Simulation summary

According to r²SCAN, interstitial C at the asymmetric 52.2° grain boundary (3 -4 0)/(2 -11 10) (Σ75) in fcc Ir (site ranked 51 of 160 from the most stable by a learned potential, 0.9 solute atoms per nm²) has a nearest-neighbor C-Ir distance (shortest) of 1.92 Å, a Bader charge qB of the C impurity of -0.54 e and a carbon solute atomic volume from Voronoi tessellation of 10.2 Å³.